| formula | symmetry | system | theory | remark | thin-film resistivity at 295 K and 5 nm thickness [uOhm cm] | thin-film resistivity at 295 K and 10 nm thickness [uOhm cm] | thin-film resistivity at 295 K and 20 nm thickness [uOhm cm] |
|---|---|---|---|---|---|---|---|
| CrB-type HfAl | Cmcm | (010) top surface, current in that plane and perpendicular to [100], single crystal with fully diffuse surfaces | r2SCAN + a Boltzmann size-effect model | not checked against measurements; its bulk resistivity comes from a calculation that missed its lab check | 48.8 | 42.9 | 39.7 |